Simulation summary

compound; symmetry; theory; remark; magnetic moment [Bohr magnetons per atom]
LiYF4; I41/a; DFT (r2SCAN); -; 0.00
IrCo₁₉Y₄; Amm2; DFT (r2SCAN); -; 1.31
Sn₂Mo₃Ti; P3̄m1; DFT (r2SCAN); the magnetic order is undecided; 0.07
Mn₄O₇; P1̄; r²SCAN+U; the magnetic order is undecided; 0.00
V₄As₃; Cmcm; DFT-PBEsol; -; 0.00
SnFeLaO₅; Pna2₁; r²SCAN+U+rVV10; -; 0.00
half-Heusler MgLiP; F4̄3m; DFT (r2SCAN); -; 0.00
Be₁₂Nb; Fm3̄c; DFT (r2SCAN); -; 0.00